Calculated properties

Within r2SCAN on r2SCAN+rVV10 geometries, an N atom (in C4H12N2Ti; bonded to 2 C and Ti) of the adsorbed product of the step Ti(NMe2)3* → Ti(NMe2)2* + NMe2* (earlier: Ti(NMe2)4 dissociates at its bond to NMe2) on clean Mo(110) surface (coverage = 0.89/nm2) (remark: the product may have lower forms) is found to have a ground-state partial charge on N from Bader analysis of -1.27 e.
A Ta substitutional on Al (Ta_Al) in InAl3P4 (indium aluminum phosphide) (#215) (alloy with ordered site occupancies) was studied in DFT-HSE06, where its ZPL (h⁺ capture at q = 0) equals 1.33 eV, its reorganization energy for hole capture by the q = 0 defect equals 0.13 eV, its PL peak position for radiative hole capture by the 0 charge state equals 1.19 eV and its photoluminescence linewidth at 300 K for recombination of a valence-band hole with the defect in charge state 0 equals 0.20 eV.
V_W near the a-HfO2/1L-WSe2 interface (3.2 Å from interface 1 on the monolayer WSe2 side, 6-fold Se-coordinated site) was studied in HSE06+D3(BJ) (remark: one site in one model; the carrier is trapped on other atoms nearby; the defect moves or rebonds away from this site; this method missed its lab check), where its +1/-1 CTL referenced to the VBM of amorphous HfO2 equals 2.98 eV and its (+1/-1) charge transition level below the CBM of amorphous HfO2 equals 2.57 eV.
Within DFT-r2SCAN, an O₂Si-back-bonded Si dangling bond near the SiO2/Si(110) interface (1.4 Å into the amorphous SiO2 from interface 1, total charge 0, reaction: Si• + HF → Si-F + H) (remark: one path at one site in one model; not checked against measurements) is found to have a ΔE_rxn (separated reactants → separated products) of -0.69 eV.
Within HISS, Ge on Si's site next to a vacancy of C in 4H-SiC (P63mc) (on the hexagonal site of Si and the quasi-cubic site of C, net spin 0 μB at charge +2 and 1 μB at charge +1) (remark: such values missed their lab check) is found to have a vertical emission energy for radiative capture of an electron by the defect in charge state +2 of 1.14 eV, a vertical photoionisation energy for electron release from charge state +1 of 2.35 eV, a vertical transition energy for radiative hole capture, initial charge state +1 of 1.34 eV and an E_abs for hole photoemission to the valence band from q = +2 (vertical) of 2.54 eV.
The reaction 1/2 N2(g) → N(surface) on N-adsorbed NiSi(010) (3.5 atoms/nm² on the bare surface, Pnma setting with b shortest) (lateral cell area of 1.13 nm²) was studied in r2SCAN+rVV10 (remark: not checked against measurements; a rebuilt layer, which a real surface needn't reach; the starting surface has a lower form), where its mean reaction energy between zero coverage and this coverage equals -1.23 eV and its mean differential reaction energy over the coverage step from 0.9 per nm² to this coverage equals -1.25 eV.
Within r2SCAN+rVV10, a gain peak (mostly the symmetric Ge-H stretch of GeH3 bonded to Sn) in the infrared difference spectrum (after less before, reacting groups only, field normal to the surface, 20 cm-1 line width) of the step Ge2H6(g) → GeH3* + GeH3* (at the two atoms of one dimer (bare Si and bare Sn)) on otherwise H-covered Si(001)-2×1 (2.4 nm² cell) (remark: the product may have lower forms) is found to have a wave number (harmonic) of 2123 cm⁻¹.
the reaction Ta(NH2)Cp2* → Ta(NH2)(Cp)* + (Cp)* on N-terminated ε-TaN(10-11) was studied in r2SCAN+rVV10//rev-vdW-DF2 (remark: the same calculation in rev-vdW-DF2 missed its lab check), where its activation energy from the adsorbed reactant equals 0.22 eV.
The reaction N-H* + InMe3 → N-InMe2* + CH4 (first ligand exchange) on GaN (10-10) facet with one Ga–NH2 bond per top Ga and one N–H bond per top N (periodic cell with a 0.99 nm² cross section) was studied in HSE06-D3(BJ)//r2SCAN+rVV10 (remark: r2SCAN+rVV10 missed its lab check on barriers; a lower path may exist), where its transition-state energy above the adsorbed reactants equals 1.46 eV, its E(TS) − E(separated reactants) equals 0.26 eV, its ΔE‡_rev (adsorbed products → TS) equals 1.69 eV and its effective barrier with desorption included (largest climb from any state to a later one along the reaction path) equals 1.46 eV.
A Ga atom (neighbours O at 1.81, 1.84, 1.88 and 1.98 Å; nearest metal Zn at 2.82 Å; 2.61 Å from the defect) at interstitial H (charge +1; as a hydroxyl; nearest metals Ga at 2.5 Å, Ga at 2.6 Å, Ga at 2.6 Å, Ga at 3.1 Å and Ga at 3.2 Å) in amorphous indium gallium zinc oxide with an atomic ratio of In:Ga:Zn = 1:4:1 was studied in DFT-r2SCAN (remark: such values missed their lab check; a learned potential made the glass; the sign means little, as η is near 1), where its nuclear quadrupole coupling constant C_Q of ⁷¹Ga equals -25.4 MHz and its asymmetry parameter η of the electric field gradient tensor equals 0.94.
perovskite BaTiO3 with 1 In for Ti and 1 Ta for Ti in 8 formula units (lowest arrangement found, stress-free, space group Cm, pseudocubic axes a ≤ b ≤ c, single domain at 0 K and fixed strain) was studied in r2SCAN+rVV10 with PBEsol's Born charges and ε∞ (remark: this method missed its lab check; the cell is polar, so this may be a frozen ferroelectric's response), where its ⟨ε_s⟩ equals 49.6, its total (electronic + ionic) dielectric constant along a equals 61.2, its zero-frequency dielectric constant for E ∥ b equals 61.2 and its ε_c(0) equals 26.3.
Within detailed balance with unit sticking on r2SCAN+rVV10//rev-vdW-DF2, Pt(PF3)4_ads on platinum (111) (remark: the same calculation in rev-vdW-DF2 missed its lab check on binding energies) is found to have a log10 of the thermal desorption rate constant k_des in s⁻¹ at 200 °C of 8.9, a log10 of the thermal desorption rate constant k_des in s⁻¹ at 300 °C of 10.3 and a log10 of the thermal desorption rate constant k_des in s⁻¹ at 400 °C of 11.2.
Within r2SCAN molecular dynamics, a recoiling B atom in BN (F-43m) (bonded to 4 N, 184-atom cell at 0 K, kicked along [-1 1 0.2], 43° from pointing at a bonded neighbour, on a line that passes 0.3 Å from the B atom 2.5 Å ahead, one trajectory after a recoil of 117 eV) is found to have a potential energy increase ΔU with respect to the ideal lattice after 257.2 fs of 45.34 eV.
Sn in place of one Ru atom 0.3 Å below the Ru(10-11) surface was studied in rev-vdW-DF2, where its height of Sn relative to the top atomic plane of the clean surface equals 0.35 Å, its off-center displacement of Sn equals 0.65 Å, its d_min(Sn–Ru) equals 2.67 Å, its Bader effective charge of Sn equals 0.39 e and its maximal displacement magnitude among host atoms equals 0.10 Å.
a free-standing rutile (P42/mnm) TiO2(100) slab with 6 cation layers (2×2 slab, coverage of 5 HF per 54 Å² on each face) was studied in r2SCAN+rVV10 (remark: not checked against measurements), where its cation interlayer relaxation Δd_1,2 vs. bulk (counted from the surface inward, top and bottom averaged) equals 0.1 %, its cation interlayer relaxation Δd_2,3 vs. bulk (counted from the surface inward, top and bottom averaged) equals 0.7 % and its cation interlayer relaxation Δd_3,4 vs. bulk (counted from the surface inward, top and bottom averaged) equals 0.0 %.
the reaction SiCl* → Cl* + Si* on Ru/Si-terminated CsCl-type RuSi(110) precovered with 6.2 P per nm² (simulation cell of 0.97 nm² in the surface plane) was studied in RPBE//rev-vdW-DF2 (remark: the barrier may be too high, as the path starts above the reactants' lowest state; the surface itself rearranges), where its activation energy from the adsorbed reactant equals 0.82 eV and its ΔE_TS relative to the clean surface (gas-phase reference for both) equals 0.44 eV.
Within rev-vdW-DF2, the reaction SiH2I2* → SiH2I* + I* on Ni-terminated δ-Ni2Si(100) (axes b < a < c) precovered with 2.9 CH2CHCH2 per nm² (simulation cell of 1.05 nm² in the surface plane) (remark: this method missed its lab check on clean surfaces' barriers; the layer rearranges into a higher form than its reference, and a lower one may exist; the barrier may be too high, as the path starts above the reactants' lowest state; the saddle has no imaginary mode on a rigid slab; the barrier may be too low, as DFT didn't follow the whole path) is found to have a reverse E_a relative to isolated adsorbed products of 1.50 eV.
An O atom (neighbours Ga at 2.04 Å (which has 5 O), Zn at 2.06 Å (4 O), In at 2.11 Å (4 O), In at 2.26 Å (6 O); 2.77 Å from the defect) at an O vacancy (charge +2; the missing O was bonded to 1 In, 1 Ga and 1 Zn; nearest metals In at 2.3 Å, Zn at 2.7 Å, Zn at 2.7 Å, Ga at 3.2 Å and Ga at 3.4 Å) in amorphous In-Ga-Zn oxide (In:Ga:Zn = 4:2:3) (1 eV broadening, energy scale calibrated to ZnO's measured peak) was studied in LAK with a full core hole on r2SCAN geometries (remark: such values missed their lab check; a learned potential made the glass; includes a lasting rearrangement of the glass), where its O K-edge absorption onset at a cross section of 0.25 Mb equals 530.42 eV, its spectral centroid E_c of the oxygen K-edge absorption in the range 528 to 548 eV equals 538.58 eV, its O K-edge XAS peak position (1st of 4 peaks) equals 530.7 eV, its O K-edge NEXAFS peak energy (2nd peak out of 4) equals 534.4 eV, its O K-edge XANES peak position (peak 3 of 4) equals 541.2 eV and its 4th peak energy in O K-XANES (of 4 peaks) equals 544.0 eV.
Within DFT-HSE06, wurtzite GaN with 2.08% of the anions replaced by P (fully relaxed Ga48PN47 supercell) (remark: this method missed its lab check) is found to have a calculated energy band gap (counting any defect levels) of 2.87 eV.
Within rev-vdW-DF2, atomic Cl adsorbed on Si-terminated NiSi2(111) precovered with 5.2 Cl per nm² (simulation cell of 1.15 nm² in the surface plane) is found to have a q_Bader(ads) of -0.70 e, a change in surface work function after adsorption of 0.09 eV and a largest harmonic frequency of the adsorbed species of 328 cm⁻¹.
Within r2SCAN+rVV10, the reaction O-Sc(C5H5)2* + H2O → O-Sc(C5H5)(OH)* + CpH (co-reactant's ligand exchange; following O-H* + ScCp3 → O-Sc(C5H5)2* + CpH; the grafted Sc is bonded to one O and one OH of the surface) on α-cristobalite SiO2(101) with 4.9 single silanols per nm² (1.63 nm² cell) is found to have a length of the new scandium–oxygen bond in the reaction product of 1.90 Å and a length of the new hydrogen–oxygen bond in the reaction product of 0.99 Å.
Within DFT-r2SCAN, a substitutional Y impurity (Y_W) in W (#223) (most favorable crystallographically distinct site) (remark: not checked against measurements) is found to have a solution energy of Y relative to bulk Y of 2.55 eV.
the gas-phase dissociative electron attachment e⁻ + AlCl2(NHtBu) → AlCl2⁻ + NHtBu was studied in CCSD(T)//ωB97X-D3(BJ) (remark: not checked against measurements), where its thermodynamic energy threshold E_thr at 0 K equals 2.01 eV.
a short-circuited W(110)/Hf0.5Zr0.5O2(001)/W(110) capacitor with a polar Pca2_1 film (8 cation planes thick, ordered alloy, bcc W strained to fit the film, single domain, polarization counted from cubic fluorite, with Si in place of all the outermost cations at its top interface, polarized away from the top interface) was studied in PBEsol on r2SCAN+rVV10 geometries (remark: not checked against measurements; an interface reacted), where its out-of-plane electric field E_film (negative if opposed to the polarization P) equals 0.8 MV/cm.
A surface Cu atom (bonded to 8 Cu, and to C of the adsorbate; 0.1 Å above the adsorbate-free surface's top heavy atom) beside intact adsorbed hexafluoroacetylacetone (enol) on clean Cu(100) surface (coverage = 0.99/nm2) was studied in r2SCAN+rVV10, where its minimum Cu–Cu bond length equals 2.48 Å, its longest Cu-Cu bond distance equals 2.62 Å and its copper–carbon bond distance to the adsorbate equals 2.00 Å.
Within r2SCAN with HSE06 band edges, a Se substitutional on N (Se_N) in wurtzite InN (Δμ_Se = -1.36 eV, Δμ_N = -0.2 eV, relative to the elemental phases) (remark: an unsure finite-size correction; not converged with the cell's size; not checked against measurements) is found to have an energy of formation for net charge +1 with the electron chemical potential at the VBM of -0.38 eV and a formation energy with the Fermi level at midgap of -0.04 eV.
The reaction CH3* → CH2* + H* (decomposition of an adsorbed fragment; the group's H moves to a surface Ge atom that is three or more bonds from its site) at the two atoms of one dimer (Ge-CH3 and Ge-H) on Ge(001)-(2×1) with no spectator adsorbates around the reaction site (2.56 nm² slab cell) was studied in r2SCAN+rVV10 (remark: this method missed its lab check on barriers; a lower path may exist; may be too high, as neighbouring dimers tilt alike at a saddle; other bonds change too), where its reverse barrier equals 2.01 eV.
An O atom (bonded to 1 In and 3 Zn; 3.10 Å from the defect) at interstitial H (charge -1; as H on metal; nearest metals In at 1.8 Å, Zn at 1.8 Å, Zn at 2.8 Å, Zn at 2.9 Å and Zn at 3.0 Å) in amorphous InZnO_x (In/Zn = 1/5) was studied in DFT-r2SCAN (remark: such values missed their lab check; a learned potential made the glass; usually not the lowest form at this charge), where its ¹⁷O quadrupolar coupling constant C_Q equals -2.13 MHz and its asymmetry parameter η of the electric field gradient tensor equals 0.69.
A N substitutional on O (N_O) in hexagonal La2O3 (total magnetic moment 1 μB for q = +6 and 0 μB for q = +5, metastable configuration at q = +5) was studied in DFT-r2SCAN (remark: it has rearranged away from the named sites; one charge is never the lowest (negative U); an unsure charge correction; one charge would lose its carrier to a band; such values missed their lab check), where its E_rel (q = +5, from the q = +6 geometry) equals 1.99 eV.
A surface Zr atom (bonded to 8 O; 1.9 Å below the adsorbate-free surface's top heavy atom) beside intact adsorbed BF3 on hydroxylated monoclinic ZrO2(-111), with 4.5 bridging OH per nm² (coverage 0.75 per nm²) was studied in r2SCAN ΔSCF on r2SCAN+rVV10 geometries (remark: its lab check passed, but had no case like this; a bond of the surface opens; less sure for a transition metal in a compound), where its Zr 3d5/2 core-level shift with respect to the substrate line equals 0.26 eV, its initial-state contribution to the Zr 3d5/2 core-level shift relative to the substrate peak equals 0.19 eV and its final-state component of the Zr 3d5/2 CLS (referenced to the substrate line) equals 0.07 eV.
SiF3–OSi(OH)3 + H2O (aqueous Si–O cleavage, SiO2 cluster model) (4 additional explicit water molecules, pure water, associative mechanism) was studied in ωB97M-V/SMD//B3LYP-D4 (remark: this method missed its lab check; the change with temperature is unreliable), where its maximum Gibbs energy rise from the reactants or any minimum to a later transition state at 80 °C equals 46.0 kJ/mol, its log10 k (Eyring, per bond, k in s⁻¹, 80 °C, pure water) equals 6.1, its maximum Gibbs energy rise from the reactants or any minimum to a later transition state at 160 °C equals 62.0 kJ/mol and its log10 k (Eyring, per bond, k in s⁻¹, 160 °C, pure water) equals 5.5.
a shorted capacitor of polar (Pca21) Hf0.5Zr0.5O2 (001) between Ta-ended TaN(111) electrodes (8 cation planes thick, ordered alloy, rock-salt TaN strained to fit the film, abrupt single-domain model, polarization counted from cubic fluorite, with 1/2 O added and 1/2 H added for each outermost cation at its top interface, polarized toward the top interface) was studied in PBEsol on r2SCAN+rVV10 geometries (remark: not checked against measurements; an electrode reconstructed; an electrode reconstructed in the reference capacitor; includes any change in the interface's reconstruction), where its energy change from the stoichiometric interface relative to O2 and H2 at 0 K, uncorrected equals -5.02 eV per OH added.